Computed values

crystal & space group & case & theory & remark & result & experiment \\
\hline
MgTi2Rh & P4mm & at 6 GPa & DFT-r2SCAN & - & density of states within about 0.2 eV of the Fermi level 0.419 states/eV per atom; mean Fermi velocity 3.796 10⁵ m/s & - \\
HfZr2 & P6/mmm & - & DFT-PBEsol & - & phonon-limited resistivity at 300 K 29 μΩ cm & - \\
1T-CoTe$_2$ & - & - & DFT-PBEsol & - & resistivity times mean free path, ρλ (along c) 25.15 10⁻¹⁶ Ω m² & - \\
NiAs-type MgTe & - & under biaxial strain of +0.5% in the (0001) plane & AM05 & - & theoretical smallest direct gap 1.790 eV & unstrained MgTe (zincblende, F-43m): band gap = 3.4 eV (direct, low temperature) \\
Ga$_2$N & P6$_3$mc & - & DFT-PBEsol & - & density of states within about 0.2 eV of the Fermi level 0.153 states/eV per atom & - \\
AlB$_2$P$_2$Sb & P3m1 & keeping the GaB$_2$P$_2$Sb lattice & DFT-PBEsol & - & theoretical band gap 0.2 eV & - \\
PtSiS & Pca2$_1$ & - & DFT-PBEsol & - & lowest optical phonon at the zone centre (negative if imaginary) 117.0 cm⁻¹; mean lattice thermal conductivity at 300 K 35.81 W/(m K); mean lattice thermal conductivity at 300 K with a single isotope of each element 36.72 W/(m K) & - \\
FeIr3 & P4/mmm & - & AM05 & - & density of states within about 0.4 eV of the Fermi level 1.101 states/eV per atom; largest spin moment on one atom 2.267 μB & - \\
Sr2HgO3 & I4/mmm & - & DFT-PBEsol & without LO-TO splitting & highest zone-center phonon 469 cm⁻¹ & - \\
Zn$_4$Hf$_3$SnO$_{12}$ & P$\bar{1}$ & - & MACE-MPA-0 (machine-learned potential) & doubtful: the cell and its end members may not have kept one structure & energy of mixing from ZnHfO3 and ZnSnO3 in the Pnma structure 1.303 meV/atom & - \\
Ga$_2$Al$_2$BN$_5$ & Imm2 & - & HSE06+BSE & - & binding energy of the lowest direct exciton 0.394 eV; refractive index at 589 nm with excitons 2.252 & - \\
L12 NbIr$_3$ & - & pressurized to 2 GPa & DFT-HSE06 & - & theoretical band gap 0.0 eV & - \\
L12 MnNi$_3$ & - & under biaxial strain of +1.6% in the (001) plane, other dimensions fixed & HSE12s & doubtful & lowest optical phonon at the zone centre (negative if imaginary) 180.4 cm⁻¹ & - \\
Ba2Y2Ag2S4TeSe & Amm2 & - & DFT-r2SCAN & - & static dielectric constant 17 & - \\
NaGaS$_2$ & P$\bar{3}$m1 & - & vdW-DF-C09 & without LO-TO splitting & highest zone-center phonon 312 cm⁻¹ & - \\
InGa2BP4 & R3m & on the lattice of InGa2BAs4 & DFT-PBEsol & without LO-TO splitting & highest zone-center phonon 650 cm⁻¹ & - \\